DFT results

formula & symmetry & case & method & energy relative to the unstrained cell [meV/atom] & mean in-plane stress, positive in tension [GPa] \\
\hline
SiO2 & Fd-3m & -0.5% biaxial strain in the (111) plane & PET-OMAD-S+D3(BJ) (machine-learned potential) & 0.725 & -1.371 \\